DFT results

| Crystal | Space group | System | Method | Result |
|---|---|---|---|---|
| NiPt2Ti2ZrGe3 | P1 | ordering with P1 symmetry, 50% of pairs unlike | HSE06 | density ρ 9.164 g/cm³; ⟨dNN⟩ 2.493 Å; a 7.225 Å; lattice constant b 7.236 Å; cell length c 7.251 Å |
| Nb3Ta5 | Im-3m | - | r2SCAN | density ρ 13.62 g/cm³; ⟨dNN⟩ 2.862 Å; a 6.609 Å; average nearest-neighbor distance at the 8-coordinate Nb site 2.862 Å |